{"compound": "niobium monoxide", "space_group": "Pm-3m, cubic", "method": "r2SCAN+rVV10", "work of adhesion to Ni(111) (r2SCAN+rVV10) [J/m²]": 4.47, "adhesion-to-cohesion ratio for contact with nickel (111) at the r²SCAN-rVV10 level": 0.90}